Calculated properties

1. perovskite cell of 8 SrTiO3 units with co-substitution of 4 Sr by Ca and 4 Ti by Zr, one quasi-random structure, cell and atomic positions fully optimized: r2SCAN+rVV10 (remark: not checked against measurements; the perovskite cell's tilts and polarity may come from its cation order) energy relative to 0.5 perovskite SrTiO3 + 0.5 perovskite CaZrO3 157.4 meV per formula unit
2. cubic Ru (Fm-3m), uniaxial strain ⊥ (110), zero transverse strain: DFT (r2SCAN) (remark: run without spin, though a magnetic state lies lower at the highest stress; past the first instability in r2SCAN) strain energy (at 24% tensile strain) 794.8 meV/atom, strain energy (at 27% tensile strain) 928.7 meV/atom
3. Ir(111) (clean surface), F atom (in F3S; bonded to S; one of 3 alike) of reacted SF4 (split into F3S (on Ir) and F (on Ir)), 0.98 nm⁻² coverage: PBEsol ΔSCF on r2SCAN+rVV10 geometries (remark: not checked against measurements; other products may be lower) core-level F 1s binding-energy shift (relative to F bonded to S in gaseous SF4, a mean over 4 such atoms, after adding the adsorbate-free surface's work function) -4.06 eV
4. SiHCl3 on Co/Si-terminated CoSi(100) with 8.5 preadsorbed Cl atoms/nm², lateral cell area: 1.17 nm²: rev-vdW-DF2 (remark: the surface itself rearranges) longest Cl-Si bond length within the adsorbate 2.05 Å, Si-H bond length within the adsorbate 1.47 Å